Mn3In2O8 in C2/m | r²SCAN+U | crystallographic density Dx: 5.85 g/cc
AgCN in R3m, No. 160 | r²SCAN+rVV10 (remark: elastically unstable) | crystallographic density Dx: 4.43 g/cc [experiment: density 3.95 g/cm³ (given as specific gravity)]
NpGe3 in Pm-3m, No. 221 | DFT (r2SCAN) | crystallographic density Dx: 9.82 g/cc
Ag2CO3 in P31c | DFT (r2SCAN) | crystallographic density Dx: 5.96 g/cc [experiment: Ag2CO3 (P21/m): density 6077 kg/m³ (298 K)]
SbTe3 in Pmmm, No. 47 | r²SCAN+rVV10 (remark: elastically unstable) | crystallographic density Dx: 6.68 g/cc
Sn3CoSc in Cmmm, No. 65 | DFT (r2SCAN) | crystallographic density Dx: 6.90 g/cc
CaPt2GaGe in P4/nmm | DFT (r2SCAN) (remark: elastically unstable) | crystallographic density Dx: 10.2 g/cc
Co4Ni3YO12 in Im-3, No. 204 | r²SCAN+U | crystallographic density Dx: 6.40 g/cc
rucklidgeite (PbBi2Te4) in R-3m | r²SCAN+rVV10 | crystallographic density Dx: 7.78 g/cc [experiment: density 7.92 g/cm³ (trigonal)]
Co2NiSe6 in C2/m, No. 12 | r²SCAN+rVV10 (remark: elastically unstable) | crystallographic density Dx: 6.34 g/cc
La2CuPdO6 in R-3 | DFT (r2SCAN) | crystallographic density Dx: 7.41 g/cc
NH5FeP3O10 in C2/c, No. 15 | r²SCAN+U | crystallographic density Dx: 2.45 g/cc